DFT results

## B$_3$Ta$_4$ (Pmmn)
r2SCAN results
density ρ: 14.69 g cm⁻³
energy above the convex hull of competing phases: 22 meV/atom
atomization energy per atom: 7.96 eV per atom
electronic DOS g(E$_F$): 0.30 per eV per atom

## BeCN2 (I-42d)
r2SCAN+rVV10 results
density ρ: 2.18 g cm⁻³
energy above the convex hull of competing phases: 76 meV/atom
atomization energy per atom: 5.86 eV per atom

## CuS2 (P-421m)
r2SCAN+rVV10 results
density ρ: 3.91 g cm⁻³
energy above the convex hull of competing phases: 59 meV/atom
atomization energy per atom: 3.58 eV per atom
electronic DOS g(E$_F$): 0.62 per eV per atom
lab value: CuS2 (pyrite type, Pa-3): density 4.24 g/cm³

## H$_{12}$Rh$_6$Y (R$\bar{3}$)
r2SCAN results
density ρ: 7.89 g cm⁻³
energy above the convex hull of competing phases: 19 meV/atom
atomization energy per atom: 3.60 eV per atom
electronic DOS g(E$_F$): 0.19 per eV per atom

## Au$_2$CoTe$_5$ (P$\bar{6}$m2)
r2SCAN+rVV10 results
density ρ: 8.60 g cm⁻³
energy above the convex hull of competing phases: 144 meV/atom
atomization energy per atom: 3.12 eV per atom
electronic DOS g(E$_F$): 0.52 per eV per atom

## Fe$_{10}$Ni$_7$O$_{24}$ (C2/m)
r2SCAN results
density ρ: 5.37 g cm⁻³
energy above the convex hull of competing phases: 22 meV/atom
atomization energy per atom: 5.06 eV per atom
electronic DOS g(E$_F$): 0.24 per eV per atom

## Ir$_2$PtRuW (Cm)
r2SCAN results
density ρ: 19.75 g cm⁻³
energy above the convex hull of competing phases: 153 meV/atom
atomization energy per atom: 6.99 eV per atom
electronic DOS g(E$_F$): 0.81 per eV per atom

## Cu$_2$Hg$_2$O$_5$ (P4$_2$/m)
r2SCAN+rVV10 results
density ρ: 8.99 g cm⁻³
energy above the convex hull of competing phases: 151 meV/atom
atomization energy per atom: 3.10 eV per atom
electronic DOS g(E$_F$): 0.18 per eV per atom

## BaBi$_2$OSe$_4$Sr (P2$_1$/m)
r2SCAN results
density ρ: 6.32 g cm⁻³
atomization energy per atom: 3.86 eV per atom

## Br$_6$GaHo (C2/m)
r2SCAN+rVV10 results
density ρ: 4.45 g cm⁻³
energy above the convex hull of competing phases: 6 meV/atom

## Al2IrO5 (C2/c)
r2SCAN results
density ρ: 7.07 g cm⁻³
energy above the convex hull of competing phases: 92 meV/atom
atomization energy per atom: 5.90 eV per atom

## AuBaPdYZr (I4/mmm)
r2SCAN results
density ρ: 6.95 g cm⁻³
energy above the convex hull of competing phases: 42 meV/atom
atomization energy per atom: 4.52 eV per atom
electronic DOS g(E$_F$): 0.65 per eV per atom

## Ba$_3$F$_4$P$_2$ (P2/c)
r2SCAN results
density ρ: 4.33 g cm⁻³
energy above the convex hull of competing phases: 24 meV/atom
atomization energy per atom: 4.92 eV per atom

## WRe3C4 (P-6m2)
r2SCAN results
density ρ: 16.29 g cm⁻³
atomization energy per atom: 7.55 eV per atom
electronic DOS g(E$_F$): 0.371 per eV per atom

## AlN$_5$Sr$_3$W (C2/c)
r2SCAN results
density ρ: 5.48 g cm⁻³
energy above the convex hull of competing phases: 44 meV/atom
atomization energy per atom: 5.32 eV per atom

## CoVWN4 (P3m1)
r2SCAN results
density ρ: 8.18 g cm⁻³
energy above the convex hull of competing phases: 63 meV/atom
atomization energy per atom: 5.75 eV per atom
electronic DOS g(E$_F$): 0.08 per eV per atom

## BaCoInO$_4$ (I4/mcm)
r2SCAN+U results
density ρ: 5.05 g cm⁻³
energy above the convex hull of competing phases: 192 meV/atom

## Al$_2$GeMgO$_6$ (R$\bar{3}$)
r2SCAN results
density ρ: 4.52 g cm⁻³
atomization energy per atom: 5.74 eV per atom

## C$_2$LaMn$_2$Tm (P$\bar{4}$m2)
r2SCAN results
density ρ: 7.03 g cm⁻³
electronic DOS g(E$_F$): 0.35 per eV per atom

## CCs$_3$I$_2$ (R$\bar{3}$c)
r2SCAN results
density ρ: 3.62 g cm⁻³
energy above the convex hull of competing phases: 110 meV/atom
atomization energy per atom: 3.12 eV per atom

## Ga$_2$Se$_5$Ta (P1)
r2SCAN+rVV10 results
density ρ: 5.95 g cm⁻³
energy above the convex hull of competing phases: 44 meV/atom
atomization energy per atom: 4.23 eV per atom

## AgInTe$_4$Zn$_2$ (I$\bar{4}$)
r2SCAN+rVV10 results
density ρ: 5.86 g cm⁻³
energy above the convex hull of competing phases: 7 meV/atom
atomization energy per atom: 2.82 eV per atom

## HfMgZn$_2$ (Pmm2)
r2SCAN results
density ρ: 7.71 g cm⁻³
energy above the convex hull of competing phases: 17 meV/atom
atomization energy per atom: 2.95 eV per atom
electronic DOS g(E$_F$): 0.51 per eV per atom

## NiPtS$_2$ (Pmna)
r2SCAN+rVV10 results
density ρ: 7.79 g cm⁻³
energy above the convex hull of competing phases: 36 meV/atom
atomization energy per atom: 4.77 eV per atom